Computed values

| crystal | space group | case | method | remark | result | measured |
|---|---|---|---|---|---|---|
| AlTa2O6 | P42/mnm | gap: HSE06, wavelength: 589, thickness: 500 | r2SCAN with independent particles and HSE06's gap, where absorption reaches 1 per μm | by direct transitions alone, 0.07 eV above the indirect gap | E(α = 1 μm⁻¹) 1.55 eV | - |
| tetragonal Rh1 Zn4 | #87 | - | DFT-r2SCAN | - | calculated electronic band gap 0.00 eV | - |
| Ag2WSe4 | I-42m | - | an optimally tuned hybrid (PBE-based, with a spin-orbit correction) | - | calculated Eg^dir − Eg (optimally tuned hybrid) 0.33 eV | - |
| BiMoO4 | P-1 | - | DFT-r2SCAN | - | calculated smallest direct gap 0.73 eV | - |
| trigonal Ga5 Nd3 O14 Si1 | #143 | - | DD-RSH-CAM | 4f levels left out | calculated electronic band gap 6.97 eV | - |
| tetragonal Cu6 Fe2 Pb3 S12 Zn1(110) slab | #82 | - | DFT-r2SCAN | - | surface energy per unit area 0.36 J/m2 | - |
| cubic Cu16 Si7 Zn6 | #225 | - | Meep, on r2SCAN | - | polarization extinction ratio (PER) of the wire grid at 365 nm 30.2 dB; transmittance of the wire-grid polariser at a wavelength of 365 nm 71 % | - |
| monoclinic Fe1 Na4 O3 | #9 | - | r2SCAN+U | - | density 2.76 g/cm³; signed distance to the hull of all other phases (positive above) 0 meV/atom | density 2.75 g/cm³ (single crystal) |